## C30H26Cu3N4O10 (11-1) (P-1), outermost layer H (out of C2H2), subsurface COH3 (out of C2O3H4), H, CO2H (out of C2O3H4), 2 C, O, CuH, H, C2H (out of C2H2) and C3NH
r²SCAN+rVV10 results
local moment on the copper atoms nearest the surface: 0.63 μB